DFT results

r2SCAN run on Ru (Fm-3m), in uniaxial strain normal to (100), lateral lattice held (remark: run without spin, though a magnetic state lies lower at the highest stress; past the first instability in r2SCAN) finished: volume strain εV in tension at ε = 9% = 9.0 %, volume strain εV in tension at ε = 12% = 12.0 %, volume strain εV in tension at ε = 15% = 15.0 %, volume strain εV in tension at ε = 18% = 18.0 %, volume strain εV in tension at ε = 21% = 21.0 %, volume strain εV in tension at ε = 24% = 24.0 %
rev-vdW-DF2//r²SCAN+rVV10 run on F-terminated m-ZrO2(-111) (18.0 F nm⁻²), reaction Zr(hfac)* + 3 F* → Zr vacancy + ZrF3(hfac)(g) at a top Zr atom (originally bonded to 6 F; already out on the surface, 6.4 Å from its lattice site), after surface restructuring, in a cell of 1.33 nm² (remark: not checked against measurements; the surface has many rebuilt forms, and lower ones may exist; the surface is metastable, as it has a lower form) finished: ΔE_des of the etch product = 2.25 eV
r²SCAN-D4/SMD//B3LYP-D4 with no outer waters run on aqueous conversion of [Mn(C2H5NO2)(OH)(H2O)4]²⁺ (octahedral, quintet, ligand bound by 1 carboxyl O, protonated at amine N) to [Mn(C2H4NO2)(H2O)4]²⁺ (octahedral, quintet, ligand bound by 1 amine N and 1 carboxyl O), balanced by liquid water; ligand, in any protonation state: glycinate (remark: not checked against measurements) finished: Gibbs energy change under standard-state conditions at 25 °C = 11.2 kJ mol⁻¹
r²SCAN+rVV10 run on α-cristobalite SiO2(101) with a single-silanol surface concentration of 4.9 × 10¹⁴ cm⁻², reaction Al-O-H* + AlMe3 → Al-O-AlMe2* + CH4 (next cycle's ligand exchange; following O-H* + AlMe3 → O-AlMe2* + CH4 and then O-AlMe2* + H2O → O-AlMe(OH)* + CH4 and then O-AlMe(OH)* + H2O → O-Al(OH)2* + CH4; the grafted Al is bonded to one O and one OH of the surface), 1.63 nm² supercell (remark: the reference surface relaxed to a lower form; the starting fragment isn't quite the equation's; charges from the smooth valence density) finished: net charge on the reacting Al atom from Bader analysis of the transition state = 2.33 e, net charge on the reacting C atom from Bader analysis of the transition state = -0.63 e
rev-vdW-DF2 run on HfNF2/HfN(100) with mixed Hf/N termination (remark: this method missed its lab check) finished: formation energy referenced to solid Hf and gas-phase HF, NH3 and H2 = -5.23 eV
HISS run on monoclinic hafnia (P2_1/c), magnesium on the hafnium site adjacent to an oxygen vacancy defect, at the O site with 4 Hf neighbors (average distance 2.20 Å), spin moment 1 μB in the -1 charge state and 0 μB in the -2 charge state, with the -1 charge state in a metastable structure (remark: this method missed its lab check) finished: transition level ε(2-/-) measured from the VBM = 4.99 eV, transition level ε(2-/-) measured down from the CBM = 1.59 eV
LAK on r²SCAN geometries run on a-In-Zn-O (cation ratio In:Zn = 5:1), O atom (bonded to 4 In; 3.33 Å from the defect) at an O vacancy (charge 0; the missing O was bonded to 3 In; nearest metals In at 1.7 Å, In at 1.8 Å, In at 2.1 Å, In at 3.5 Å and In at 3.8 Å) (remark: such values missed their lab check; a learned potential made the glass; it may ionize in a larger cell) finished: C_Q(¹⁷O) = -2.38 MHz
r2SCAN run on molybdenum (Im-3m), cleavage fracture on a (100) plane decorated with Zr_Mo substitutional defects, 2.52 Zr atoms/nm² (1 per 4 primitive surface cells), charge-neutral supercell, cleaved between atomic layers 1.58 Å apart, Zr on the relaxed cleavage surface (remark: r2SCAN probably overstates the clean faces' magnetism) finished: E_vac − EF (of the face with Zr) = 3.7 eV
rev-vdW-DF2 run on HCOOH adsorbed on the Rh(211) surface precovered with 5.6 × 10^14 Cl atoms/cm², surface cell area 1.07 nm² finished: shortest adsorbate-to-substrate O–Rh bond distance = 2.14 Å, largest O-C bond length inside the adsorbate = 1.30 Å, C–H bond length in the adsorbate = 1.10 Å, O–H bond length in the adsorbate = 1.01 Å
optB88-vdW//rev-vdW-DF2 run on chd adsorbed on Pt(111), chd: 1,3-cyclohexadiene (remark: the same calculation in rev-vdW-DF2 missed its lab check on binding energies) finished: Gibbs adsorption energy within the harmonic approximation at 200 °C and 10 Pa = -0.89 eV, Gibbs adsorption energy within the harmonic approximation at 300 °C and 10 Pa = -0.59 eV, Gibbs adsorption energy within the harmonic approximation at 400 °C and 10 Pa = -0.30 eV
PBEsol ΔSCF on r²SCAN+rVV10 geometries run on InP(110) (clean surface), surface In atom (bonded to 3 P, and to N of the adsorbate; 0.2 Å below the adsorbate-free surface's top heavy atom; one of 2 alike) beside reacted Sn(NMe2)4 (split into C6H18N3Sn (on In) and C2H6N (on P)), θ = 0.68 nm⁻² (remark: its lab check passed, but had no case like this; other products may be lower) finished: In 3d5/2 relative binding energy (substrate line set to zero) = -0.02 eV
PBE0-D3(BJ)//ωB97X-D3(BJ) run on gaseous Rh(NH2)3F3 (remark: spin-contaminated) finished: energy of the quartet relative to the doublet = 10.4 kJ/mol
HSE06 run on θ-Al2O3 (C2/m), N on O's site next to a vacancy of Al, charge -3, spin 1/2, on the Al site with 4 O at a mean 1.77 Å and the O site with 3 Al at a mean 1.83 Å, about Cs symmetry, nucleus: N with 2 Al at 1.92 Å, part of the defect and with the most spin finished: p-orbital spin population in the atom's PAW sphere = 0.565 electrons
r2SCAN run on HfSiO4 (I41/amd), K migration by the interstitial mechanism, path: the lowest for long-range travel along one line, charge +1 (remark: not checked against measurements) finished: migration barrier = 0.05 eV, activation volume for migration (positive when the barrier increases with pressure) = 0.7 Å³, dE_m/dε for in-plane biaxial strain, (001) plane (ε > 0 in tension) = -21 meV/%, (∂Em/∂ε)_min over orientations, uniaxial stress along [100], tension positive = -12 meV/%, max. dE_m/dε over orientations (uniaxial stress ∥ [100], tensile ε > 0) = -8 meV/%
PBEsol run on iridium (Fm-3m), In randomly substituted for Ir, 2.9 defects per 100 lattice sites finished: d_min(In–In) = 2.82 Å, shortest In–Ir distance = 2.71 Å, d_min(Ir–Ir) = 2.63 Å
PBEsol run on otherwise H-covered Si(110), band of the bend of SiH bonded to Ge and two Si (2 modes per cell) at the reacting site after the step Br* + H* → HBr(g) (at two bonded surface atoms (Ge-Br and Ge-H)), 1.3 nm² cell (remark: not checked against measurements; the product may have lower forms; rough, from few k-points) finished: sum of the two in-plane components of the infrared intensity per cell = 450 km/mol
rev-vdW-DF2 run on an adlayer of ZrCp on Al-terminated D023-ZrAl3(110), 2.45 nm² cell (remark: not checked against measurements) finished: mean energy of formation per adsorbate from Zr(s), CH4(g) and H2(g) at 0.4 per nm² = 3.46 eV, mean energy of formation per adsorbate from Zr(s), CH4(g) and H2(g) at 0.8 per nm² = 3.45 eV, mean energy of formation per adsorbate from Zr(s), CH4(g) and H2(g) at 1.6 per nm² = 3.46 eV, mean energy of formation per adsorbate from Zr(s), CH4(g) and H2(g) at 2.0 per nm² = 3.47 eV, mean energy of formation per adsorbate from Zr(s), CH4(g) and H2(g) at 2.9 per nm² = 3.58 eV, mean energy of formation per adsorbate from Zr(s), CH4(g) and H2(g) at 3.3 per nm² = 3.72 eV
HISS run on oxygen-vacancy–hydrogen complex near the interface of SiO2-capped polar GaN, 1.4 Å deep in a-SiO2 on N-face GaN (000-1), interface 2 (remark: one site in one model; includes a wider rearrangement of the stack; the passivant doesn't stay bonded at the defect; a nearby site is lower; a lower state of another sort isn't counted; not checked against measurements) finished: energy gain on capture of a free H atom (positive if bound) without change of the charge state +2 = 1.20 eV, H binding energy Eb (free-atom reference, EF at the GaN VBM, positive = bound) = 4.01 eV
HISS run on wurtzite gallium nitride (P6_3mc), lithium on the gallium site adjacent to fluorine in an interstitial position, overall spin moment 0 μB when the defect charge is -1, 1 μB when it is -2 finished: ΔQ in the one-dimensional configuration coordinate diagram (-1/-2) = 6.05 amu^½ Å, largest atom displacement on changing charge state, -1/-2 = 1.27 Å
r2SCAN run on amorphous In-Ga-Zn oxide (In:Ga:Zn = 5:1:6), O atom (bonded to 4 In; 3.16 Å from the defect) at an O vacancy with one H 2.7 Å away (charge -1; as H on metal; the missing O was bonded to 1 In, 1 Ga and 1 Zn; the metals nearest to the vacant site are Ga at 1.6 Å, Zn at 1.7 Å, In at 2.3 Å, Zn at 3.2 Å and Zn at 3.7 Å) (remark: not checked against measurements; a learned potential made the glass; it may ionize in a larger cell; metals trap two of the electrons, and in HSE06 such forms are almost never as stable as charge +1; without the cell's charged background, about 0.2 eV higher per unit of positive charge; with the core hole its sign may differ) finished: O 1s XPS binding energy shift (initial-state approximation) referenced to the mean of all O sites in the defect-free film = -0.09 eV, initial-state ΔBE(O 1s) vs. the same atom without the defect = 0.09 eV
RPBE//r²SCAN+rVV10 run on uncovered GaAs (110) crystal face, etch step *GaCl2 + HCl(g) → *GaCl2-Cl + H (on 1 As), where Cl is shared with Ga (HCl splitting its H-Cl bond; once the site has reacted with 2 HCl), 1.35 nm² surface cell (remark: not checked against measurements) finished: reactant adsorption energy (negative if bound) = 0.05 eV, energy of the product state with respect to the non-interacting reactants = -0.29 eV
HSE06 ΔSCF on r²SCAN geometries run on 4H-SiC (P63mc), Sc on Si's site next to interstitial C, 4H polytype, charge +1, on the Si site with 4 C at 1.88 to 1.89 Å and the C site with 4 Si at 1.89 Å, atom: Sc with 6 C at 2.07 to 2.70 Å and 3 Si at 2.69 Å, part of the defect (remark: such values missed their lab check, which had only other elements) finished: Sc 2p core-level shift with respect to Sc_Si in the -1 charge state = 0.70 eV